Calculated properties

Q: What does HSE06 on r2SCAN geometries give for an O atom (bonded to 1 In and 2 Ga at 1.89 to 2.07 Å) in amorphous In-Ga-Zn oxide (In:Ga:Zn = 2:2:1) (defect-free, quenched sample 5) (remark: such values missed their lab check; a learned potential made the glass)?
A: The ¹⁷O quadrupolar coupling constant C_Q is 3.61 MHz.

Task: estimate the rev-vdW-DF2 result for the reaction CoCp(CO)2* → Co(cyclo[CCHCHCHCH])(CO)2* + H* on Al/Co-terminated CoAl(110) (remark: this method missed its lab check; the program warned about an electronic state; it probably has a faster way to split).
Answer: E<sub>TS</sub> − E<sub>IS</sub>, with the adsorbed reactant as initial state 0.25 eV

Q: What does HSE06 give for NiSi (space group Pmmn) (with the a axis shorter than b) (remark: not checked against measurements)?
A: The resistivity–mean free path product for transport along a, constant-λ approximation is 14.5 ×10⁻¹⁶ Ω m², the (ρ₀λ)_b, constant mean free path is 15.8 ×10⁻¹⁶ Ω m², the product of bulk resistivity and electron mean free path for current along c, with constant mean free path is 11.2 ×10⁻¹⁶ Ω m² and the (ρ₀λ)_avg, average over transport directions, constant mean free path is 13.5 ×10⁻¹⁶ Ω m².

Q: What does transition-state theory on HSE06-D3(BJ)//r2SCAN+rVV10 give for the reaction O-H* + MoOF4 → O-MoOF3* + HF at a full inhibitor layer of acetylacetone (enol) (bound by Hacac + OH* → C5H7O2* + H2O; 3.6 per nm²), less one molecule per cell, on amorphous Al<sub>2</sub>O<sub>3</sub> film surface with an areal OH density of 7.2/nm² (1.11 nm² cell, gas at 10 Pa) (remark: not checked against measurements; from a constrained structure, not a true saddle; one patch of a glass that a learned potential made; the slab has a lower form; the top may be a constrained point on the way into the layer; with estimated vibrations)?
A: The log10 of the site-normalized net reaction rate in s⁻¹ at 250 °C, with competing channels neglected is 2.6, the log10 of the site-normalized net reaction rate in s⁻¹ at 400 °C, with competing channels neglected is 1.8 and the log10 of the site-normalized net reaction rate in s⁻¹ at 550 °C, with competing channels neglected is 1.4.

Q: What does ωB97M-V/C-PCM//B3LYP-D4 give for the aqueous HF etch reaction that breaks the Ga-O bond of [Ga(OH)<sub>3</sub>-OSi(OH)<sub>3</sub>]⁻ (Ga-silicate model cluster) (3 further explicit waters, etchant at 1 mol/L, a path on which the metal first binds the new group) (remark: this method missed its lab check; includes the metal's uptake of water; the metal may hold too few waters; forms with a further bridge, which can be much lower, were left out)?
A: The free energy of the pre-reaction complex with respect to the isolated reactants at 25 °C is -11.7 kJ mol⁻¹, the ΔG‡(TS1) vs. separated reactants (Ga–F formation, 25 °C) is 18.8 kJ mol⁻¹, the relative Gibbs energy of intermediate 1 (bond intact, new group other than H2O on the metal center, 25 °C, separated reactants = 0) is -35.3 kJ mol⁻¹, the Gibbs free energy change from the isolated reactants to the second transition state (involving 2 H transfers) at 25 °C is 20.0 kJ mol⁻¹, the Gibbs free energy change at 25 °C from the separated reactants to the second intermediate, with the bond intact and a new non-water ligand on the metal center is -11.3 kJ mol⁻¹ and the Gibbs free energy change from the separated reactants to the product complex at 25 °C is -17.9 kJ mol⁻¹.

Q: What does r2SCAN give for an extra In atom in amorphous Si4O5N2 (charge +2, mean over cells' lowest sites) (remark: this method missed its lab check; a learned potential made the glass)?
A: The minimum interatomic distance to In is 2.15 angstrom.

Task: estimate the optB88-vdW//rev-vdW-DF2 result for an adlayer of IrCp on Al/Ir-terminated IrAl(110) (1.02 nm² cell) (remark: not checked against measurements).
Answer: mean formation energy per adsorbate at 1.0 per nm², against Ir(s), CH<sub>4</sub>(g) and H<sub>2</sub>(g) 5.34 eV, mean formation energy per adsorbate at 2.0 per nm², against Ir(s), CH<sub>4</sub>(g) and H<sub>2</sub>(g) 5.45 eV, mean formation energy per adsorbate at 2.9 per nm², against Ir(s), CH<sub>4</sub>(g) and H<sub>2</sub>(g) 5.45 eV and mean formation energy per adsorbate at 3.9 per nm², against Ir(s), CH<sub>4</sub>(g) and H<sub>2</sub>(g) 5.51 eV

Q: What does optB88-vdW//r2SCAN+rVV10 give for the reaction MoO2Cl2 → MoO2Cl* + Cl* at a full inhibitor layer of butylamine (bound by BuNH2 → C4H10N* + ½ H2; 5.9 per nm²), less one molecule per cell, on clean (110) surface of molybdenum (1.54 nm² cell) (remark: not checked against measurements; the inhibitors move aside, over an unknown barrier)?
A: The reaction energy to the adsorbed products, relative to the separated reactants is -3.48 eV.

Task: estimate the r2SCAN result for a Zn atom (neighbours O at 1.96, 2.02, 2.02 and 2.20 Å; nearest metal Zn at 2.81 Å; 2.32 Å from the defect) at an O vacancy (charge +1; the missing O was bonded to 2 In and 2 Zn; nearest metals In at 1.8 Å, Zn at 2.3 Å, Zn at 2.6 Å, In at 2.6 Å and Zn at 3.3 Å) in amorphous InZnO_x (In/Zn = 2/1) (remark: a learned potential made the glass; it may ionize in a larger cell; this form is never the stable one in HSE06).
Answer: s-projected atomic spin population (PAW sphere) 0.001 electrons, l = 1 projected spin population in the atom's PAW augmentation sphere 0.015 electrons and d contribution to the atomic spin moment inside the PAW sphere 0.027 electrons

Q: What does HSE06 ΔSCF on r2SCAN geometries give for an In atom (neighbours O at 2.05, 2.07, 2.15, 2.21 and 2.33 Å; nearest metal In at 3.16 Å; 2.75 Å from the defect) at interstitial H (charge +1; as a hydroxyl; nearest metals Ga at 2.5 Å, Zn at 2.6 Å, In at 2.7 Å, Zn at 2.8 Å and In at 3.0 Å) in amorphous phase of In-Ga-Zn-O with 2:1:1 cation stoichiometry (remark: not checked against measurements; a learned potential made the glass; includes a lasting rearrangement of the glass; without the cell's charged background, about 0.2 eV higher per unit of positive charge)?
A: The In 3d core-level shift (CLS) from the mean In binding energy in the pristine film is 0.38 eV.

Task: estimate the RPBE on r2SCAN+rVV10 geometries result for single Rh atom on free-standing monolayer 1H-MoTe<sub>2</sub> with one Te of the top layer substituted by O (remark: the same calculation in r2SCAN+rVV10 missed its lab check).
Answer: E<sub>bind</sub> at the most favourable binding site, free-atom reference, positive when bound 2.66 eV, ΔE<sub>TS</sub> for atom permeation, referenced to the gas-phase atom -1.88 eV, ΔE at the most stable site, relative to an adatom on the defect-free sheet -0.16 eV and transition-state energy for passing through the sheet, relative to an adatom on the pristine sheet 0.62 eV

Q: What does transition-state theory on r2SCAN+rVV10 give for the reaction [C5H7O2]* + MoOCl4 → Cl* + [C5H7O2]MoOCl3* at a full inhibitor layer of acetylacetone (enol) (bound by Hacac → C5H7O2* + ½ H2; 2.7 per nm²) on clean (110) surface of tungsten (1.48 nm² cell, gas at 10 Pa) (remark: not checked against measurements; each molecule is taken to wait as the bound ion; from a constrained structure, not a true saddle; other bonds change too; the top may be a constrained point on the way into the layer; with estimated vibrations)?
A: The log10 of the back-reaction rate constant in s⁻¹ at 400 °C is 10.3.